Calculated properties

Task: estimate the r²SCAN result for WTiO5 in Pmn21.
Answer: calculated VBM–CBM gap 1.5 eV

Task: estimate the HSE result for PbGeSi2N4O2 in P1.
Answer: calculated lowest direct band-gap energy E_dir 2.989 eV

Task: estimate the GGA-PBE result for CrHfCN in R3m (external pressure of 5 GPa).
Answer: V/N 10 Å³/atom

Q: What does r²SCAN give for Ta2O5 in I4/mmm (remark: doubtful: it includes the strain energy of another functional's geometry)?
A: The E_f is -2.9 eV atom⁻¹.
In the lab, Ta2O5 (β) shows a formation enthalpy of -489 kcal/mol (powder, 298.15 K, combustion bomb calorimetry).

Q: What does GGA-PBE give for Mn3Nb3Li4Te2O16 in Cm (uniaxial [010] strain of +2.4%) (remark: not the ground state)?
A: The net spin moment is 0.5 μB/atom.

Task: estimate the GGA-PBE result for ordered SnSe0.5Te0.5 in R-3m (uniaxial [1-100] strain of +4.5%, laterally clamped).
Answer: strain-induced change in total energy 13.47 meV atom⁻¹ and uniaxial tensile stress (negative in compression) 3.024 GPa

Q: What does GGA-PBEsol give for NiCoGe4 in R-3m (uniaxial [0001] strain of -1%)?
A: The V/N is 15 Å³/atom.

Q: What does PBE+D3(BJ) give for Mo2Se3Te in Pmn21?
A: The V/N is 21 Å³/atom.

Task: estimate the GGA-PBEsol result for GaInPAs in P3m1 (external pressure of 2 GPa).
Answer: cell parameter a 4.014 Å, cell parameter along the c axis 6.689 Å, density 5.167 g/cm^3, avg. NN distance rNN 2.447 Å, distance from phosphorus to the closest atom in its first coordination shell 2.419 Å and longest P–X distance (X = first-shell neighbor) 2.523 Å

Q: What does rev-vdW-DF2 give for Mn3Li2F8 in R-3m?
A: The E_f is -2.5 eV atom⁻¹.

Q: What does GGA-PBEsol give for Cu5Ir in C2/m?
A: The calculated VBM–CBM gap is 0.0 eV.

Task: estimate the GGA-PBEsol result for Ti2YLaO6 in I-42m.
Answer: E_f -3.3 eV atom⁻¹

Q: What does SevenNet-l3i5 (machine-learned potential) give for lithium hexachloroniobate (LiNbCl6) in R-3?
A: The wavenumber of the lowest-lying optical phonon at the Brillouin zone centre (negative if imaginary) is 55.17 1/cm.

Task: estimate the GGA-PBE result for MnFeNi2 in I-4m2 (+2.4% biaxial strain in the (001) plane) (remark: not the ground state).
Answer: net spin moment 1.8 μB/atom

Task: estimate the GGA-PBE result for C3Si5 in R3m.
Answer: E_f 0.2 eV atom⁻¹

Task: estimate the WC result for FeB-type TiSi in Pnma.
Answer: density of states N(E) averaged over approximately EF ± 0.4 eV 0.400 states/eV per atom